Computed values

## amorphous Ti42C17N41, without spin
r2SCAN results
remark: a learned potential made the glass
mean Bader charge of C: -0.75 e
mean Bader charge of N: -1.59 e
mean Bader charge of Ti: 1.89 e